gas-phase dissociative electron attachment e⁻ + AlH(NMe2)2 → Al(NMe2)2⁻ + H
functional: B2GP-PLYP-D3(BJ)//ωB97X-D3(BJ)
remark: not checked against measurements
thermodynamic threshold (T = 0 K): 2.56 eV

dissociative ionization of gaseous ZrH2 into ZrH + H⁺ + 2 e⁻ by electron impact
functional: CCSD(T)//ωB97X-D3(BJ)
remark: not checked against measurements; a ground state's spin is unsure
thermodynamic threshold (T = 0 K): 16.67 eV

gas-phase dissociative ionization e⁻ + ZnMeI → ZnMe⁺ + I + 2 e⁻
functional: CCSD(T)//ωB97X-D3(BJ)
remark: not checked against measurements
thermodynamic threshold (T = 0 K): 10.74 eV

gas-phase dissociative electron attachment e⁻ + Hdmap → CH2NMe2⁻ + CH3CHOH, parent molecule: 1-dimethylamino-2-propanol
functional: CCSD(T)//ωB97X-D3(BJ)
remark: not checked against measurements
thermodynamic threshold (T = 0 K): 3.65 eV

dissociative electron ionisation of an isolated LuO molecule into Lu⁺, neutral O and 2 outgoing electrons
functional: CCSD(T)//ωB97X-D3(BJ)
remark: not checked against measurements
thermodynamic threshold (T = 0 K): 11.91 eV

gas-phase dissociative electron attachment e⁻ + RhMe(CO)4 → Rh(CO)4 + CH3⁻
functional: r2SCAN-D4//ωB97X-D3(BJ)
remark: not checked against measurements
thermodynamic threshold (T = 0 K): 1.96 eV

gas-phase dissociative ionization e⁻ + C5F12 → n-C3F7⁺ + C2F5 + 2 e⁻, parent molecule: perfluoropentane
functional: PBE0-D3(BJ)//ωB97X-D3(BJ)
thermodynamic threshold (T = 0 K): 12.53 eV

gas-phase dissociative electron attachment e⁻ + InMe(OMe) → InMe⁻ + OCH3
functional: r2SCAN-D4//ωB97X-D3(BJ)
remark: not checked against measurements
thermodynamic threshold (T = 0 K): 1.60 eV

gas-phase dissociative electron attachment e⁻ + SiH(OEt)2 → Si(OEt)2⁻ + H
functional: CCSD(T)//ωB97X-D3(BJ)
remark: not checked against measurements
thermodynamic threshold (T = 0 K): 1.91 eV

gas-phase ion-pair formation e⁻ + AlMe(OSiMe3) → AlMe⁺ + OSiMe3⁻ + e⁻
functional: PBE0-D3(BJ)//ωB97X-D3(BJ)
remark: not checked against measurements
thermodynamic threshold (T = 0 K): 9.10 eV

gas-phase dissociative ionization e⁻ + TaCl3(OMe) → TaCl3⁺ + OCH3 + 2 e⁻
functional: B2GP-PLYP-D3(BJ)//ωB97X-D3(BJ)
remark: not checked against measurements
thermodynamic threshold (T = 0 K): 12.13 eV

gas-phase dissociative ionization e⁻ + CMe4 → CH2tBu⁺ (rearranged) + H + 2 e⁻, parent molecule: neopentane
functional: r2SCAN-D4//ωB97X-D3(BJ)
thermodynamic threshold (T = 0 K): 10.59 eV

the gas-phase dissociative electron attachment e⁻ + SnH3F → SnH2F⁻ + H
functional: B2GP-PLYP-D3(BJ)//ωB97X-D3(BJ)
remark: not checked against measurements
thermodynamic threshold (T = 0 K): 0.78 eV

the gas-phase dissociative ionization e⁻ + HfF3(OH) → HfF2(OH) + F⁺ + 2 e⁻
functional: ωB97M-V//ωB97X-D3(BJ)
remark: not checked against measurements
thermodynamic threshold (T = 0 K): 24.38 eV

electron-attachment-induced cleavage of vapor-phase SiHFBr2 into neutral SiFBr2 and the atomic hydrogen anion
functional: r2SCAN-D4//ωB97X-D3(BJ)
remark: not checked against measurements
thermodynamic threshold (T = 0 K): 2.99 eV

reaction BHCl(g) + e⁻ → BCl⁻(g) + H(g)
functional: r2SCAN-D4//ωB97X-D3(BJ)
remark: not checked against measurements
thermodynamic threshold (T = 0 K): 2.81 eV